formula, space group, case, theory, remark, maximum zone-center phonon frequency (no LO-TO splitting) [cm-1]
rhombohedral GeSi6C, R3m, P = 10 GPa, r2SCAN, without LO-TO splitting, 795